DFT results

| Compound | Space group | Method | Result |
|---|---|---|---|
| Na6ZnF12 (sodium zinc fluoride) | R-3, rhombohedral | DFT (r2SCAN) | nearest neighbours (Zn–F) 1.94 Å; nearest neighbours (F–F) 1.98 Å; nearest neighbours (Na–F) 2.25 Å |
| La2Co3Ni intermetallic | R-3m, rhombohedral | DFT (r2SCAN) | mean Bader charge (La) 1.08 e; mean Bader charge (Co) -0.49 e; mean Bader charge (Ni) -0.69 e |
| La8NiAu2 | C2/m | DFT (r2SCAN) | shear modulus 14.0 GPa; Young's modulus 37.3 GPa; Poisson ratio 0.33; density 7.86 g/cm³; hydrostatic bulk modulus 37.3 GPa; universal anisotropy index 1.3 |
| Au2PtIn | P4/mmm | DFT (r2SCAN) | formation energy -0.23 eV per atom |
| YNbGe | I4/mmm | DFT (r2SCAN) | states at the Fermi level 0.57 per eV per atom |
| Zr4PtAg intermetallic | P4/mmm, tetragonal | DFT (r2SCAN) | formation energy -0.43 eV per atom |
| Sr2P2Se6 | R-3, rhombohedral | r2SCAN+rVV10 | mean Bader basin volume (Sr) 21.2 Å³; mean Bader basin volume (P) 15.0 Å³; mean Bader basin volume (Se) 34.7 Å³ |
| AlTi2VO6 (aluminum titanium vanadium oxide) | P1, triclinic | r2SCAN+U | field gradient Vzz (Al) -0.25 ×10²¹ V/m²; field gradient's asymmetry (Al) 0.94; quadrupole coupling size (Al) 0.870 MHz; highest NQR line (Al) 0.232 MHz; field gradient Vzz (V) 0.42 ×10²¹ V/m²; field gradient's asymmetry (V) 0.28 |